{"formula": "InLaN2", "sg": "Pnma", "xc": "hybrid DFT (HSE06)", "formation energy [eV/atom]": -0.6}